Crystal & Space group & System & Method & Remark & Result & observed \\
\hline
TiAl3N4 & Pm & - & MACE-MPA-0 (machine-learned potential) & - & bulk modulus 166 GPa & - \\
Ta4NbVN6 & P-6 & at 5 GPa & PBEsol & - & V/N 11 Å³/atom & - \\
Fe$_{8}$Ni$_{3}$Pt & P$\bar{3}$m1 & +0.75% uniaxial strain parallel to [0001] & MACE-MPA-0 (machine-learned potential) & - & strain energy per atom 0.495 meV atom⁻¹; uniaxial stress (+ tensile, − compressive) 1.697 GPa & - \\
GaAlAsSb & Pmm2 & - & MACE-MPA-0 (machine-learned potential) & - & bulk modulus 56 GPa & - \\
HfW3S4O4 & Cmmm & +1.5% biaxial strain in the (001) plane & PBE & - & lattice parameter a 7.091 Å; lattice constant b 8.695 Å; lattice parameter c 6.037 Å; D$_{calc}$ 8.229 g/cm3; mean nearest-neighbour distance 2.185 Å; minimum first-shell coordination distance d$_{min}$ of S 2.412 Å & - \\
WSnS4 & P-6m2 & -2.4% biaxial strain in the (0001) plane & PBE+D3(BJ) & - & strain energy per atom 18.64 meV atom⁻¹; mean in-plane stress (negative in compression) -6.539 GPa & - \\
ordered In$_{0.4}$Al$_{0.6}$P & Imm2 & +2% equibiaxial strain in (100) & PBEsol & doubtful & relative permittivity ε$_{r}$ (electronic contribution, averaged over directions) 9.439 & - \\
BiMn & P6$_{3}$/mmc & - & PBEsol & - & magnetic moment 1.7 μ_B/atom & saturation moment per atom = 1.98 μB (NiAs type, annealed above 200 C) \\
ordered Ta$_{0.5}$Nb$_{0.5}$N & Imm2 & - & PBEsol & doubtful & ε$_{s}$ 25 & - \\
AgCuPdSb & F-43m & - & r2SCAN & - & V/N 17 Å³/atom & - \\
MoO$_{9}$Re$_{2}$ & I4/mmm & ordered, space group I4/mmm, 56% unlike pairs & LDA & - & ΔE$_{f}$ -2.2 eV atom⁻¹ & - \\
PbSSeZn & R3m & - & BLYP & - & softest optical mode frequency at q = 0 (negative if unstable) 37.41 cm^-1 & - \\
NbReS$_{8}$W$_{2}$ & Pmm2 & - & rev-vdW-DF2 & - & V/N 18 Å³/atom & - \\
CaMgTe$_{2}$ & P3m1 & +3.6% equibiaxial strain in (0001) & PBE0@PBE & - & calculated minimum direct band gap 3.286 eV & - \\
As$_{4}$CdSY$_{4}$ & R3m & -1% uniaxial strain parallel to [0001] & PET-OMat-S (machine-learned potential) & - & V/N 33 Å³/atom & - \\
SnReTe4 & P-6m2 & at 4 GPa & rev-vdW-DF2 & - & V/N 25 Å³/atom & - \\
N$_{2}$TaW & Pmm2 & ordered, space group Pmm2, 33% unlike pairs & PET-MAD-S 1.6 (machine-learned potential) & - & V/N 10 Å³/atom & - \\
ordered Sn$_{0.75}$Si$_{0.25}$O$_{2}$ & C2/m & (001) biaxial strain, ε$_{∥}$ = +1%, ε$_{⊥}$ = 0 & PBEsol & - & CBM effective mass 0.20 mₑ & - \\
alpha-quartz GeO$_{2}$ & - & - & rigid-ion Morse (force field) & - & relative energy E$_{rel}$ (reference: Pbcn structure) -10.08 meV atom⁻¹ & - \\
CuIr & P$\bar{6}$m2 & - & PBEsol & - & D(E) averaged from about 0.2 eV below to about 0.2 eV above E$_{F}$ 1.190 states/eV per atom; average band velocity magnitude at E$_{F}$ 3.002 10⁵ m/s & - \\
Be$_{2}$C & Fm$\bar{3}$m & (110) biaxial strain, ε$_{∥}$ = +2.4%, ε$_{⊥}$ = 0 & PBEsol & - & mean nearest-neighbour distance 1.881 Å; minimum first-shell coordination distance d$_{min}$ of Be 1.881 Å; longest Be–neighbour distance in the first coordination sphere 1.916 Å & - \\
TaNbC2 & P3m1 & - & PET-OMat-S (machine-learned potential) & - & V/N 11 Å³/atom & - \\
Ca$_{3}$Cl$_{2}$Cu$_{2}$O$_{4}$ & I4/mmm & -0.5% equibiaxial strain in (001) & PBEsol & - & V/N 14 Å³/atom & - \\
Mn3Fe3GaSi & R3m & - & MACE-MPA-0 (machine-learned potential) & - & ΔE$_{f}$ -0.2 eV atom⁻¹ & - \\
AgBiCuSn & Pmm2 & - & r2SCAN+D3(BJ) & - & calculated E$_{g}$ 0.0 eV & - \\
FHSr & F$\bar{4}$3m & - & PBE & doubtful; without LO-TO splitting & highest phonon wavenumber at q = 0 (without LO–TO splitting) 793 cm^-1 & - \\
ordered Hf$_{0.5}$Ti$_{0.5}$Si & Pmn2$_{1}$ & +2% uniaxial strain parallel to [100] & PBEsol & - & longest Hf–neighbour distance in the first coordination sphere 2.868 Å; mean ε$_{trans}$ -0.558 % & - \\
RuTa & P4/mmm & pressure: 3 GPa & optB88-vdW & - & D(E) averaged from about 0.2 eV below to about 0.2 eV above E$_{F}$ 1.005 states/eV per atom; average band velocity magnitude at E$_{F}$ 4.972 10⁵ m/s & - \\
ordered Hf$_{0.4}$Ti$_{0.6}$C & R$\bar{3}$m & +1% equibiaxial strain in (0001) & PET-MAD-S 1.6 (machine-learned potential) & - & strain energy per atom 3.621 meV atom⁻¹; mean in-plane stress (negative in compression) 5.155 GPa & - \\
HfO$_{4}$Si & P$\bar{4}$2$_{1}$m & - & r2SCAN & - & CBM effective mass 1.60 mₑ & - \\
AlC$_{6}$Ta$_{8}$Zr & P$\bar{6}$m2 & - & LDA & - & D(E) averaged from about 0.4 eV below to about 0.4 eV above E$_{F}$ 0.381 states/eV per atom & - \\
O$_{6}$Sr$_{2}$TaTi & P4/mmm & (001) biaxial strain, ε$_{∥}$ = +1.5%, ε$_{⊥}$ = 0 & PET-MAD-S 1.6 (machine-learned potential) & - & strain energy per atom 7.654 meV atom⁻¹; mean in-plane stress (negative in compression) 6.258 GPa & - \\